Computed values

## amorphous In-Ga-Zn oxide (In:Ga:Zn = 1:2:1), Zn atom (bonded to 4 O; 3.96 Å from the defect) at an O vacancy holding two H (charge 0; as two H on metals; the missing O was bonded to 2 Ga and 1 Zn; nearest metals Zn at 1.7 Å, Ga at 1.9 Å, Ga at 2.1 Å, Ga at 3.1 Å and Zn at 3.3 Å)
LAK on r2SCAN geometries results
remark: such values missed their lab check; a learned potential made the glass
⁶⁷Zn quadrupolar coupling constant C_Q: 32.6 MHz

## transition state 1 of HF cleaving the Si-O bond between Si(CH3)(OH)2 and OSiH3 in an organosilicate low-k dielectric cluster model, in water, 6 further explicit waters, etchant at 1 mol/L, associative path; at this point: Si-F forms
ωB97M-V/SMD//B3LYP-D4 results
Si-O Wiberg bond order (bond to the leaving group): 0.65
net atomic charge of the silicon centre from intrinsic atomic orbitals: 1.81 e
IAO-derived partial atomic charge on the O being displaced: -1.03 e
Si-F Wiberg bond order (forming bond): 0.19

## B interstitial within a freestanding 1T-HfS2 monolayer
rev-vdW-DF2 results
remark: a further charge may be stable
most stable charge state for E_F at midgap: 1 e

## hydrogenated amorphous silicon carbonitride (a-SiCN:H, 21 at.% H, Si46N32C26H28 cell), reaction Si-N + H2 → Si-H + H-N of one molecule with one Si-N bond, one site selected as typical, initial bond length 1.74 Å, attacked Si linked to 2 N and 2 C, leaving-group N to 3 Si at 90° and 129° to the bond being broken
r2SCAN+rVV10 results
remark: this method missed its lab check on reaction energies; the glass is a bond-switching model; other bonds change too; this glass's gap and easiest reactions may be those of defects; the attacked bond doesn't fully break
reaction energy ΔE referenced to the isolated molecule and the bare glass, negative if favorable: 1.60 eV

## a-InGaZnO (In:Ga:Zn = 1:4:1), O atom (neighbours Ga at 1.86 Å (which has 4 O), Ga at 1.87 Å (4 O), In at 2.18 Å (5 O)), non-defective cell, melt-quench realization 3, spectrum broadened by 1 eV, photon energies calibrated using the experimental ZnO peak
r2SCAN with a full core hole results
remark: such values missed their lab check; a learned potential made the glass
O K-edge absorption onset at a cross section of 0.25 Mb: 532.83 eV
center of gravity of the O K-edge absorption from 528 to 548 eV: 538.70 eV
location of the 1st of 4 maxima in the O K-edge absorption cross-section: 534.4 eV
O K-edge absorption peak energy (2nd of 4 peaks): 536.3 eV
O K-edge absorption peak energy (3rd of 4 peaks): 538.3 eV
position of the 4th of 4 absorption peaks at the O K edge: 546.0 eV

## a-InGaZnO (In:Ga:Zn = 2:1:1), metal with a share of the trapped electrons at an O vacancy holding one H (charge -1; with two electrons trapped on metals)
HSE06 on r2SCAN geometries results
remark: such values missed their lab check; a learned potential made the glass; most sites may ionize in a larger cell; some sites aren't minima in HSE06; some sites include a lasting rearrangement of the glass; most sites are probably less stable than at charge +1
greatest absolute value of e²qQ/h (C_Q) for ⁷¹Ga among 21 such sites occupied by gallium: 40.1 MHz
1σ site-to-site scatter of the unsigned ⁷¹Ga quadrupole coupling C_Q (e²qQ/h) for 21 sites where the atom in question is Ga: 6.6 MHz
mean magnitude of the ⁷¹Ga quadrupole coupling constant C_Q over the 16 sites bonded to 3 O: 22.0 MHz
mean magnitude of the ⁷¹Ga quadrupole coupling constant C_Q over the 3 sites bonded to 4 O: 18.4 MHz

## Si3Ge (P-4m2) with B on 0.521% of the Si sites (1.9×10²⁰ cm⁻³), ordered alloy, periodic array of neutral dopants, site beside 4 Si, at the undoped r2SCAN lattice, site symmetry -42m, no spin-orbit coupling
LAK on r2SCAN geometries results
remark: the same calculation in HSE06 missed its lab check; another form is close in energy, and other methods may prefer it
calculated Δ(E_C − E_V) on doping for the host-like band edges: -0.019 eV

## bare (110)-oriented tantalum surface, C atom (in C5MoO5; bonded to O and Mo; one of 2 alike) of the adsorbed product of the step Mo(CO)6 → Mo(CO)5* + CO*, θ = 0.81 nm⁻²
PBEsol ΔSCF on r2SCAN+rVV10 geometries results
remark: its lab check passed, but had no case like this; the product may have lower forms
C 1s binding energy (referenced to the Fermi level, calibrated to one measured line): 285.80 eV